DFT results

monoclinic Ti2VC2 (C2/m, monoclinic) by r2SCAN -> N(E) within ~0.2 eV of E_F 0.574 states/eV per atom
tetragonal CaAg2GeSi (I4mm, tetragonal), (100) slab, film thickness 8.5 Å by LDA (remark: doubtful) -> N(E) within ~0.2 eV of E_F 0.406 states/eV per atom